Calculated properties

With ωB97X, we obtain for rhombohedral BaLaNO in R3m (+1.5% biaxial strain in the (10-10) plane, other dimensions held) a theoretical Eg of 6.77 eV.
With SOGGA11-X, we obtain for zinc-blende SiGe in F-43m (-1% biaxial strain in the (110) plane) a theoretical Eg of 2.63 eV. In experiments on Si0.5Ge0.5 (alloy, amorphous), the optical gap is 1.43 eV (film, hydrogenated a-Si,Ge:H, about 50 at.% Ge, magnetron sputtered, Tauc plot).
With LAK, we obtain for orthorhombic ordered Sn₀.₅Ge₀.₅ in Pmma (at 4 GPa) a theoretical Eg of 0.00 eV.
With hybrid DFT (HSE06), we obtain for PbCd4Se5 in Imm2 (+1.8% shear strain between [100] and [010]) a theoretical Eg of 1.90 eV.
Calculations on rhombohedral Ir₃Ni in R3̄m with hybrid DFT (HSE06) yield a theoretical Eg of 0.00 eV.
Calculations on orthorhombic Ag₂HgGeS₂Te₂ in Fmm2 with HSE12+SOC (remark: doubtful) yield a theoretical Eg of 0.69 eV.
Calculations on cubic ScPtAs in F4̄3m with M06-HF yield a theoretical Eg of 3.58 eV.
With DFT (LDA), we obtain for CsClF6 in R-3m (+1% uniaxial strain along [11-20]) a theoretical Eg of 3.20 eV.
Calculations on PdNiGe2Si2 in R-3m (on the lattice of CoNiGe2Si2) with DFT (LDA) yield a theoretical Eg of 0.00 eV.
With hybrid DFT (HSE06), we obtain for trigonal GeSiC in P3̄m1 a theoretical Eg of 0.00 eV.
Calculations on tetragonal TaAu₂ in I4/mmm (on the lattice of HfAu2) with DFT (LDA) yield a theoretical Eg of 0.00 eV.
With SCAN+rVV10, we obtain for CsKPbF6 in P312 a theoretical Eg of 4.50 eV.
Calculations on rhombohedral B₅N₂P₂As in R3m with DFT (PBEsol) (remark: doubtful: the gap is so narrow that the bands may be crossed or inverted) yield a theoretical Eg of 0.03 eV.
With DFT (r2SCAN), we obtain for trigonal NbV₃W₂ in P3m1 a theoretical Eg of 0.00 eV.
Calculations on GeTiN2O in I4mm with r²SCAN0+SOC yield a theoretical Eg of 2.74 eV.
With HLE16, we obtain for tetragonal germanium(IV) sulfide in I4̄2d (-1.2% uniaxial strain along [110]) a theoretical Eg of 3.00 eV. Experimentally, unstrained GeS2 (amorphous) has an optical gap of 3.07 eV (298 K, Tauc gap).
Calculations on trigonal GaAsSiSe in P3m1 with PBEsol0 yield a theoretical Eg of 2.02 eV.
Calculations on hexagonal Fe₃GaSb₂ in P6/mmm with BEEF-vdW yield a theoretical Eg of 0.00 eV.
Calculations on tetragonal ordered WGe₀.₅Si₁.₅ in P4/mmm with LDA (VWN) yield a theoretical Eg of 0.00 eV.
Calculations on triclinic Te₂O₃F₂ in P1̄ with HSE06+D3(BJ) yield a theoretical Eg of 4.77 eV.
With hybrid DFT (HSE06), we obtain for hexagonal Hf₂GaB₆ in P6/mmm a theoretical Eg of 0.00 eV.
With hybrid DFT (HSE06), we obtain for Ca4Cu3AuGa2 in Cm a theoretical Eg of 0.00 eV.
Calculations on monoclinic NbHgI₄ in C2/m with DFT (LDA) (remark: doubtful: it relaxed to a cell whose proportions differ from the given one's by over 8%) yield a theoretical Eg of 0.00 eV.
Calculations on SnGe4 in R3m (at 6 GPa) with hybrid DFT (HSE06) yield a theoretical Eg of 0.00 eV.